Simulation summary

Calculations on a Si dangling bond (backed by one Ge, one O and one Si) near the interface of HfO2/SiO2 on Si0.75Ge0.25(001) strained to Si (0.6 Å into the Si0.75Ge0.25 from interface 1, the upper (001) face of Si0.75Ge0.25 against SiO2, total charge 0, reaction: Si-F + H2O → Si-OH + HF) with DFT-r2SCAN (remark: one path at one site in one model; more than one step, with one saddle converged; only H's modes are counted, with one too many at the saddle; not checked against measurements) yield a zero-point energy contribution to the forward reaction barrier for hydrogen (¹H) of 0.013 eV, a forward-barrier shift from zero-point motion with deuterium of 0.009 eV, a ZPE(transition state) − ZPE(final state) for hydrogen of 0.030 eV, a ZPE correction to the reverse activation energy (D) of 0.021 eV, a zero-point vibrational energy (ZPVE) correction to the energy of reaction, with H of -0.017 eV and a zero-point vibrational energy (ZPVE) correction to the energy of reaction, deuterium case of -0.012 eV. With RPBE//r²SCAN+rVV10, we obtain for the reaction Hf* + 4 F* + SiH4(g) → Hf vacancy + HfHF3(g) + SiH3F(g) at a top Hf atom (originally bonded to 6 F) on amorphous-state HfF4 (simulation cell with a 1.39 nm² cross-section parallel to the surface) (remark: r2SCAN+rVV10 missed its lab check on which materials etch; one site of one small amorphous model) an overall ΔE per removed atom of 1.72 eV. With HSE06+rVV10 on r²SCAN+rVV10 geometries, we obtain for Mo adatom on free-standing 1H-WS2 monolayer with a W monovacancy (remark: the same calculation in r2SCAN+rVV10 missed its lab check) a binding energy at the most stable site, relative to the free atom (positive = bound) of 13.76 eV and an energy of the lowest-energy site referenced to the adatom on the pristine sheet of -12.97 eV. Calculations on the bond-scission step CH3C(O)2CHC(CH3)O(a) → acac(a) + O(a) on the Ir(211) slab (acac: acetylacetonate) with harmonic transition-state theory on rev-vdW-DF2 (remark: this method missed its lab check on barriers) yield a log10(k_1/s⁻¹), forward step, T = 200 °C of 10.6, a log10(k_1/s⁻¹), forward step, T = 300 °C of 11.1, a log10(k_1/s⁻¹), forward step, T = 400 °C of 11.4 and a common logarithm of the rate constant of the back reaction in s⁻¹ per site, at 300 °C and unit coverages of -0.7.